Simulation summary

TiIrAl3 (space group Pm-3m), neutral point defect V_{Ti}, 30-atom cell | r²SCAN | electronic DOS in a window of about ±0.4 eV centered on the Fermi energy 0.478 states/eV per atom | spin polarisation in the vicinity of the Fermi level 35.86 % | net spin magnetization integrated over the cell 4.979 Bohr magnetons | largest atomic spin magnetic moment 0.763 Bohr magnetons
Zr2PdAl3 (space group R-3m), point defect Ti_{Zr}, 1 in 8 | optB88-vdW | electronic DOS in a window of about ±0.4 eV centered on the Fermi energy 0.884 states/eV per atom
TaRe3S4Te4 (space group R3m), point defect P_{Te} (next to 3 Re), 1 in 16 | PBEsol | electronic DOS in a window of about ±0.4 eV centered on the Fermi energy 0.399 states/eV per atom
Y3Cu8Ga (space group Cm), Pd substituting for Cu (site 2 of 4), 1 in 24 | PBEsol | electronic DOS in a window of about ±0.4 eV centered on the Fermi energy 0.542 states/eV per atom
Nb2W2SeTe7 (space group P3m1), point defect Sb_{Te} (site 6 of 7), 1 in 21 | r²SCAN+rVV10 | electronic DOS in a window of about ±0.4 eV centered on the Fermi energy 0.509 states/eV per atom
InCr3VTe8 (space group R3m) | optB88-vdW | electronic DOS in a window of about ±0.4 eV centered on the Fermi energy 0.361 states/eV per atom | spin polarisation in the vicinity of the Fermi level 75.89 % | largest atomic spin magnetic moment 3.022 Bohr magnetons
Ge2Si2C (space group Cm) | HISS | electronic DOS in a window of about ±0.4 eV centered on the Fermi energy 0.007 states/eV per atom
FeAl5 (space group P21/m), neutral point defect V_{Al} (site 3 of 4), 36-atom cell | SG4 | electronic DOS in a window of about ±0.4 eV centered on the Fermi energy 0.417 states/eV per atom
VNi2Zn (space group P4/mmm), neutral O interstitial, 32-atom cell | LDA | electronic DOS in a window of about ±0.4 eV centered on the Fermi energy 0.759 states/eV per atom
ordered Zr2Ga0.5Al0.5 (space group P4/mcc), neutral point defect V_{Ga}, 24-atom cell | WC | electronic DOS in a window of about ±0.4 eV centered on the Fermi energy 1.148 states/eV per atom
Pd9AuIn2 (space group P4/mmm) | PBEsol | electronic DOS in a window of about ±0.4 eV centered on the Fermi energy 0.838 states/eV per atom
Zr3AlC2 MAX phase, point defect Cd_{Zr} (6-fold site), 1 in 18 | LDA | electronic DOS in a window of about ±0.4 eV centered on the Fermi energy 0.344 states/eV per atom